Formula & System & Method & Remark & Result \\
\hline
the aqueous equilibrium [AgCl(H2O)2] ⇌ [AgCl(OH)]⁻ + H2O + H⁺ & - & DLPNO-CCSD(T)/CBS//B3LYP-D4 plus ωB97M-V/SMD solvation with no outer waters and a literature proton hydration energy & the same calculation in ωB97M-V/SMD missed its lab check; the method's mean absolute error on like measurements is 4.4 log units & dissociation constant (pKa, 25 °C) 11.4 \\
aqueous equilibrium C3H12N2²⁺ ⇌ C3H11N2⁺ + H⁺ & ligand, in any protonation state: 1,3-diaminopropane & ωB97M-V/SMD//B3LYP-D4 with 12 explicit outer waters & the method's mean absolute error on like measurements is 1.1 log units; a structure keeps a stray imaginary mode & dissociation constant (pKa, 25 °C) 10.3; standard molar Gibbs energy of reaction at 25 °C 58.8 kJ mol⁻¹ \\
the aqueous equilibrium [Cu(C2H7O7P2)(H2O)4]⁺ ⇌ [Cu(C2H6O7P2)(H2O)3] + H2O + H⁺ & ligand, in any protonation state: 1-hydroxyethane-1,1-diphosphonate & r2SCAN-D4/SMD//B3LYP-D4 with 12 explicit outer waters & the same calculation in ωB97M-V/SMD missed its lab check; the method's mean absolute error on like measurements is 2.6 log units; a structure keeps a stray imaginary mode & dissociation constant (pKa, 25 °C) -3.0 \\
the aqueous equilibrium HNCS ⇌ NCS⁻ + H⁺ & ligand, in any protonation state: thiocyanate & PBE0-D3(BJ)/SMD//B3LYP-D4 with 12 explicit outer waters & the method's mean absolute error on like measurements is 1.6 log units; a structure keeps a stray imaginary mode & dissociation constant (pKa, 25 °C) -2.8 \\
aqueous equilibrium C6H22N4⁴⁺ ⇌ C6H21N4³⁺ + H⁺ & ligand, in any protonation state: triethylenetetramine & DLPNO-CCSD(T)/CBS//B3LYP-D4 plus ωB97M-V/SMD solvation with no outer waters and a literature proton hydration energy & the same calculation in ωB97M-V/SMD missed its lab check; the method's mean absolute error on like measurements is 3.2 log units & dissociation constant (pKa, 25 °C) 1.4 \\
dissociation of [Zr(OH)$_{3}$(H$_{2}$O)$_{3}$]⁺ into [Zr(OH)$_{4}$(H$_{2}$O)$_{2}$] and H⁺ in aqueous solution & - & PBE0-D3(BJ)/SMD//B3LYP-D4 with no outer waters and a literature proton hydration energy & the same calculation in ωB97M-V/SMD missed its lab check; the method's mean absolute error on like measurements is 4.1 log units & dissociation constant (pKa, 25 °C) 5.9 \\
loss of H⁺ from [VF$_{5}$(OH)]⁻ to give [VOF$_{5}$]²⁻ in aqueous solution & - & DLPNO-CCSD(T)/CBS//B3LYP-D4 plus ωB97M-V/SMD solvation with no outer waters and a literature proton hydration energy & the same calculation in ωB97M-V/SMD missed its lab check; the method's mean absolute error on like measurements is 4.4 log units; a large T1 diagnostic & dissociation constant (pKa, 25 °C) -18.9 \\
dissociation of [Ru(C$_{2}$H$_{6}$O$_{7}$P$_{2}$)(H$_{2}$O)$_{4}$]⁺ into [Ru(C$_{2}$H$_{5}$O$_{7}$P$_{2}$)(H$_{2}$O)$_{4}$] and H⁺ in aqueous solution & ligand, in any protonation state: 1-hydroxyethane-1,1-diphosphonate & ωB97M-V/SMD//B3LYP-D4 with no outer waters and a literature proton hydration energy & this method missed its lab check; the method's mean absolute error on like measurements is 4.1 log units & dissociation constant (pKa, 25 °C) -1.0; standard molar Gibbs energy of reaction at 25 °C -5.9 kJ mol⁻¹ \\
dissociation of [Ce(HO$_{2}$)$_{2}$(H$_{2}$O)$_{5}$]⁺ into [Ce(HO$_{2}$)$_{2}$(OH)(H$_{2}$O)$_{4}$] and H⁺ in aqueous solution & ligand, in any protonation state: peroxide & ωB97M-V/C-PCM//B3LYP-D4 with no outer waters and a literature proton hydration energy & the same calculation in ωB97M-V/SMD missed its lab check & dissociation constant (pKa, 25 °C) 12.5 \\
the aqueous equilibrium [WO2Cl2(H2O)2] ⇌ [WO2Cl2(OH)(H2O)]⁻ + H⁺ & - & ωB97M-V/C-PCM//B3LYP-D4 with no outer waters and a literature proton hydration energy & the same calculation in ωB97M-V/SMD missed its lab check & dissociation constant (pKa, 25 °C) -6.0 \\
acid dissociation [Zr(H$_{3}$SiO$_{4}$)(OH)$_{3}$(H$_{2}$O)$_{2}$] ⇌ [Zr(H$_{3}$SiO$_{4}$)(OH)$_{4}$(H$_{2}$O)]⁻ + H⁺ in water & ligand, in any protonation state: silicate & ωB97M-V/C-PCM//B3LYP-D4 with no outer waters and a literature proton hydration energy & the same calculation in ωB97M-V/SMD missed its lab check & dissociation constant (pKa, 25 °C) 7.7 \\
ionization of neutral FeCl$_{2}$(H$_{2}$O)$_{4}$ in water yielding the FeCl$_{2}$(OH)(H$_{2}$O)⁻ anion, H⁺ and 2 H$_{2}$O & - & PBE0-D3(BJ)/SMD//B3LYP-D4 with 12 explicit outer waters & the same calculation in ωB97M-V/SMD missed its lab check; the method's mean absolute error on like measurements is 2.2 log units & dissociation constant (pKa, 25 °C) 7.7 \\
the aqueous equilibrium [TiF3(OH)(H2O)2] ⇌ [TiF3(OH)2]⁻ + H2O + H⁺ & - & DLPNO-CCSD(T)/CBS//B3LYP-D4 plus ωB97M-V/SMD solvation with no outer waters and a literature proton hydration energy & the same calculation in ωB97M-V/SMD missed its lab check; the method's mean absolute error on like measurements is 4.4 log units & dissociation constant (pKa, 25 °C) 4.9 \\
formation of [In(C$_{6}$H$_{4}$O$_{2}$)(H$_{2}$O)$_{4}$]⁺(aq) from [In(C$_{6}$H$_{5}$O$_{2}$)(H$_{2}$O)$_{5}$]²⁺(aq) with release of H⁺ and H$_{2}$O into solution & ligand, in any protonation state: catecholate & ωB97M-V/SMD//B3LYP-D4 with 12 explicit outer waters & this method missed its lab check; the method's mean absolute error on like measurements is 1.6 log units & dissociation constant (pKa, 25 °C) 1.0; standard molar Gibbs energy of reaction at 25 °C 5.8 kJ mol⁻¹ \\
loss of H⁺ from [WOF$_{4}$(OH)]⁻ to give [WO$_{2}$F$_{4}$]²⁻ in aqueous solution & - & ωB97M-V/SMD//B3LYP-D4 with 12 explicit outer waters plus a DLPNO-CCSD(T) correction found without them & the same calculation in ωB97M-V/SMD missed its lab check; the method's mean absolute error on like measurements is 1.9 log units & dissociation constant (pKa, 25 °C) -3.4 \\
acid dissociation [RuO$_{2}$F(OH)(H$_{2}$O)] ⇌ [RuO$_{2}$F(OH)$_{2}$]⁻ + H⁺ in water & - & PBE0-D3(BJ)/SMD//B3LYP-D4 with no outer waters and a literature proton hydration energy & the same calculation in ωB97M-V/SMD missed its lab check; the method's mean absolute error on like measurements is 4.1 log units; a closed shell was kept, though an open one is lower & dissociation constant (pKa, 25 °C) 2.8 \\